Simulation summary

## orthorhombic ordered Si0.5Sn0.5 (space group Imm2, #44), pressure: 1 GPa
r²SCAN results
maximum distance from Si to its first-shell neighbors: 2.618 Å
volumetric strain: -1.647 %

## Sn2GeSi (space group C2), +1.2% uniaxial strain along [100]
r²SCAN results
maximum distance from Si to its first-shell neighbors: 2.627 Å
⟨ε⊥⟩: -0.264 %

## orthorhombic Si2CGe (space group Fmm2, #42)
r²SCAN results
maximum distance from Si to its first-shell neighbors: 1.925 Å

## orthorhombic ordered Sn0.5Ge0.2Si0.3 (space group Imm2, #44), under biaxial strain of -0.8% in the (100) plane
r²SCAN results
maximum distance from Si to its first-shell neighbors: 2.603 Å
εzz (z normal to the (100) plane): 0.600 %

## orthorhombic Sr2Ni2Si5Ge (space group Amm2, #38), pressure: 6 GPa
r²SCAN results
maximum distance from Si to its first-shell neighbors: 2.510 Å
volumetric strain: -5.511 %

## orthorhombic WSi2C3 (space group Imm2, #44)
r²SCAN results
maximum distance from Si to its first-shell neighbors: 1.898 Å

## orthorhombic Si5C (space group Imm2, #44), pressure: 6 GPa
PBEsol results
maximum distance from Si to its first-shell neighbors: 2.308 Å
volumetric strain: -4.652 %

## Si2N2O (space group Cmc21), -0.8% biaxial strain in the (100) plane
r²SCAN results
maximum distance from Si to its first-shell neighbors: 1.724 Å
εzz (z normal to the (100) plane): 0.311 %

## orthorhombic ordered Si0.5Ge0.5 (space group Fmmm, #69)
r²SCAN results
maximum distance from Si to its first-shell neighbors: 2.426 Å

## triclinic In2Si2S3O3 (space group P1, #1), +2% axial strain in the [001] direction
HSE06 results
maximum distance from Si to its first-shell neighbors: 1.647 Å
⟨ε⊥⟩: -0.488 %

## monoclinic PbSiGe2 (space group C2/m, #12), +3% axial strain in the [010] direction
r²SCAN results
maximum distance from Si to its first-shell neighbors: 2.689 Å
⟨ε⊥⟩: -0.719 %

## thortveitite (scandium disilicate) (space group C2/m, #12), +1% axial strain in the [001] direction
r²SCAN results
maximum distance from Si to its first-shell neighbors: 1.635 Å
⟨ε⊥⟩: -0.332 %

## FeB-type hafnium monosilicide, under biaxial strain of +0.5% in the (100) plane
r²SCAN results
maximum distance from Si to its first-shell neighbors: 2.876 Å
εzz (z normal to the (100) plane): -0.395 %

## monoclinic ordered Ge0.25Si0.75 (space group P2/m, #10), under biaxial strain of -1% in the (010) plane
HSE06 results
maximum distance from Si to its first-shell neighbors: 2.395 Å
εzz (z normal to the (010) plane): 0.465 %

## monoclinic PdSiS3 (space group C2/m, #12), -1.5% axial strain in the [010] direction
r2SCAN+rVV10 results
maximum distance from Si to its first-shell neighbors: 2.146 Å
⟨ε⊥⟩: 0.461 %

## Cu2SiS3 (space group Imm2), -2.25% biaxial strain in the (010) plane
HSE06 results
maximum distance from Si to its first-shell neighbors: 2.231 Å
εzz (z normal to the (010) plane): 1.672 %

## monoclinic ordered Sn0.1Si0.3Ge0.6 (space group Cm, #8), pressure: 4 GPa
HSE06 results
maximum distance from Si to its first-shell neighbors: 2.544 Å
volumetric strain: -4.668 %

## triclinic Zn4Si3GeN8 (space group P1, #1)
r²SCAN results
maximum distance from Si to its first-shell neighbors: 1.759 Å

## SnSiO4 (space group Cmmm), +3% biaxial strain in the (010) plane
r²SCAN results
maximum distance from Si to its first-shell neighbors: 1.894 Å
εzz (z normal to the (010) plane): -0.625 %

## orthorhombic GeSi2 (space group Imma, #74), under biaxial strain of -2% in the (001) plane
PBEsol results
maximum distance from Si to its first-shell neighbors: 2.379 Å
εzz (z normal to the (001) plane): 1.545 %

## CrB-type YSi (space group Cmcm), -1.6% uniaxial strain along [100]
r²SCAN results
maximum distance from Si to its first-shell neighbors: 2.503 Å
⟨ε⊥⟩: 0.401 %

## MnP-type palladium monosilicide, under biaxial strain of -2% in the (001) plane
r²SCAN results
maximum distance from Si to its first-shell neighbors: 2.687 Å
εzz (z normal to the (001) plane): 2.127 %

## orthorhombic Si3C (space group Pmn2_1, #31), under biaxial strain of -1.5% in the (100) plane
PBEsol results
maximum distance from Si to its first-shell neighbors: 1.956 Å
εzz (z normal to the (100) plane): 1.156 %

## orthorhombic CaLaNi2Si4 (space group Amm2, #38), pressure: 6 GPa
r²SCAN results
maximum distance from Si to its first-shell neighbors: 2.382 Å
volumetric strain: -4.947 %